Calculated properties

Compound & Space group & Case & Functional & Remark & m$_{e}$* [m_e] & experiment \\
\hline
Al7PAs5Sb & Cm & on the lattice of Ga7PAs5Sb & GGA-PBEsol & doubtful: the gap is so narrow that the bands may be inverted & 0.32 & - \\
orthorhombic MgCdGa$_{2}$Al$_{2}$O$_{8}$ & Imm2 & under uniaxial strain of -1% in the [100] direction & GGA-PBEsol & - & 0.29 & - \\
tetragonal MgCdZn$_{2}$Te$_{4}$ & P$\bar{4}$m2 & - & r2SCAN meta-GGA & - & 0.13 & - \\
rhombohedral Li$_{2}$SnTeO$_{6}$ & R3 & - & revTPSS & - & 0.44 & - \\
tetragonal BaTiO$_{2}$S & P4/mmm & - & GLLB-SC & - & 0.53 & - \\
cubic ordered Al$_{0.75}$Ga$_{0.25}$P & P$\bar{4}$3m & ε$_{biax}$ = -1.6% in the (111) plane & GGA-PBE & - & 0.42 & - \\
tetragonal Ge$_{2}$HfTiO$_{6}$ & P4/mmm & - & GGA-PBEsol & - & 0.25 & - \\
zincblende silicon carbide & - & ε$_{biax}$ = -1.5% in the (111) plane & GGA-PBE & - & 0.29 & unstrained SiC (zincblende, F-43m): electron mass 0.31 m_e \\
tetragonal ordered Mg$_{0.2}$Cd$_{0.8}$O & I$\bar{4}$ & - & RPBE & - & 0.11 & - \\
orthorhombic ScSr$_{2}$TaO$_{6}$ & Pmm2 & - & r²SCAN+rVV10 & doubtful & 0.48 & - \\
orthorhombic Ga$_{2}$BP$_{3}$ & Imm2 & external pressure of 20 GPa & r2SCAN meta-GGA & doubtful & 0.31 & - \\
trigonal SrBiSbO$_{6}$ & P312 & external pressure of 20 GPa & GGA-PBEsol & - & 0.40 & - \\
spinel Y$_{2}$CdS$_{4}$ & - & +3% biaxial strain in (001), no Poisson relaxation & DFT-LDA & - & 0.19 & - \\
ScBN2 & Pmmn & on the lattice of AlBN2 & optB88-vdW & - & 0.66 & - \\
triclinic GeSSe & P1 & - & DFT-LDA & - & 0.44 & - \\
monoclinic Ca$_{5}$CdO$_{6}$ & Cm & under uniaxial strain of +0.75% in the [100] direction & GGA-PBEsol & - & 0.42 & - \\
rhombohedral Ga$_{2}$Al$_{2}$BP$_{5}$ & R3m & under uniaxial strain of -3% in the [11$\bar{2}$0] direction & r2SCAN meta-GGA & - & 0.23 & - \\
hexagonal silica & P6$_{3}$22 & ε$_{biax}$ = -1.5% in the (11$\bar{2}$0) plane & r2SCAN meta-GGA & - & 0.55 & SiO2 (amorphous): electron mass 0.5 m_e (film, tunnelling effective mass, thermally grown thin oxide, Fowler-Nordheim tunnelling) \\
trigonal ordered Sn$_{0.5}$Ge$_{0.5}$S$_{2}$ & P$\bar{3}$m1 & +1.12% shear, axes [11$\bar{2}$0] and [0001] & mBJ & doubtful & 0.51 & - \\
tetragonal Si$_{2}$C$_{3}$ & I$\bar{4}$m2 & under uniaxial strain of +1.2% in the [001] direction & GFN1-xTB (tight binding) & - & 0.54 & - \\
PbFCl-type SrFCl & - & ε$_{biax}$ = -2.4% in the (001) plane & GGA-PBEsol & - & 0.54 & - \\
tetragonal PbZnTe$_{2}$ & P$\bar{4}$m2 & - & rSCAN & - & 0.24 & - \\
tetragonal BaSrHfZrO$_{6}$ & P4/nmm & +3% shear, axes [001] and [110] & GGA-PBEsol & - & 0.48 & - \\
3C-gallium phosphide & - & under uniaxial strain of -2% in the [110] direction & PBE+D3 & doubtful & 0.31 & GaP (F-43m): electron mass 0.25 m_e (n-type, cyclotron mass, B along [100], pulsed-field cyclotron resonance) \\